Relaxed structures from a DFT study of the gas-phase oxidative addition CoCl2 + SiH2Cl2 → CoH(SiHCl2)Cl2

They can include metastable forms and fragments. Learned potentials proposed many of the starting structures.

A free molecule (4 Cl, 1 Co, 2 H and 1 Si atoms, quartet), relaxed in ωB97X-D3(BJ):
8
pbc="F F F"
Co -0.489 -1.229 -0.976
Cl 1.623 -0.934 -0.697
Cl -2.34 -2.126 -1.387
Cl 0.552 2.03 3.067
Si 0.863 0.99 1.323
H 1.227 1.979 0.28
Cl -1.091 0.328 0.801
H -0.346 -1.038 -2.411

A free molecule (4 Cl, 1 Co, 2 H and 1 Si atoms, sextet), relaxed in ωB97X-D3(BJ):
8
pbc="F F F"
Co 1.384 -0.086 -0.911
Cl 0.675 -1.985 -0.152
Cl 1.387 0.648 -2.878
Cl -3.334 0.779 0.964
Si -1.557 -0.209 0.731
H -1.156 -0.735 2.058
Cl -0.159 1.341 0.309
H 2.759 0.247 -0.121
